DFT results

Task: estimate the DD-PBE0 on HSE06 geometries result for a P antisite on the In site in ZB InP (charge +1, spin 1/2, about C3v symmetry, nucleus: In with 4 P at 2.54 to 2.65 Å, 4.8 Å from the atom with the most spin, mean of 6 alike) (remark: its structure isn't quite that of the measured centre; the isotropic part lacks core polarization).
Answer: ¹¹⁵In isotropic hyperfine constant -11.9 MHz and anisotropic ¹¹⁵In hyperfine interaction constant b (A∥ = a + 2b) -0.82 MHz

Task: estimate the HSE06 result for a Ga dopant on an In site next to a N dopant on an O site in bixbyite In₂O₃ (space group Ia-3, No. 206) (charge 0, spin 1/2, on the In site with 6 O at a mean 2.19 Å, about C1 symmetry, nucleus: In with 6 O at 2.13 to 2.23 Å, 4.19 Å from the atom with the most spin) (remark: the isotropic part lacks core polarization).
Answer: ¹¹⁵In isotropic hyperfine constant -14.4 MHz and anisotropic ¹¹⁵In hyperfine interaction constant b (A∥ = a + 2b) 0.70 MHz

Task: estimate the r²SCAN on HSE06 geometries result for a vanadium dopant on a Ga site in indium gallium zinc oxide (InGaZnO₄) (space group P2/m, No. 10) (Ga and Zn ordered in rows, charge 0, spin 1, about Cs symmetry, nucleus: In with 6 O at 2.16 to 2.23 Å, 3.64 Å from the atom with the most spin) (remark: the isotropic part lacks core polarization).
Answer: ¹¹⁵In isotropic hyperfine constant 27.9 MHz and anisotropic ¹¹⁵In hyperfine interaction constant b (A∥ = a + 2b) 0.83 MHz

Q: What does HSE06 give for an Al dopant on a Hf site next to an In dopant on a Hf site in m-HfO₂ (charge -1, spin 1/2, about C1 symmetry, nucleus: In with 6 O at 2.09 to 2.37 Å, part of the defect, 2.66 Å from the atom with the most spin) (remark: this charge is never the stable one; the isotropic part lacks core polarization)?
A: The ¹¹⁵In isotropic hyperfine constant is -49.3 MHz and the anisotropic ¹¹⁵In hyperfine interaction constant b (A∥ = a + 2b) is 3.58 MHz.

Q: What does PBEsol on HSE06 geometries give for an In dopant on a Ga site next to a Mg dopant on a Ga site in wurtzite GaN (space group P6₃mc, No. 186) (charge 0, spin 1/2, about C1 symmetry, nucleus: In with 4 N at 2.07 to 2.13 Å, part of the defect, 4.6 Å from the atom with the most spin) (remark: may not be the lowest state of this charge; the cell is far too small for this state; not a gapped ground state in this method; sensitive to the k-mesh; the isotropic part lacks core polarization)?
A: The ¹¹⁵In isotropic hyperfine constant is -27.8 MHz and the anisotropic ¹¹⁵In hyperfine interaction constant b (A∥ = a + 2b) is 1.99 MHz.

Q: What does PBEsol on HSE06 geometries give for an In dopant on a Sn site next to an In dopant on a Sn site in tetragonal rutile SnO₂ (charge 0, spin 1, about Cs symmetry, nucleus: In with 6 O at 2.07 to 2.23 Å, part of the defect, 2.23 Å from the atom with the most spin) (remark: not a gapped ground state in this method; the isotropic part lacks core polarization)?
A: The ¹¹⁵In isotropic hyperfine constant is -41.1 MHz and the anisotropic ¹¹⁵In hyperfine interaction constant b (A∥ = a + 2b) is -0.61 MHz.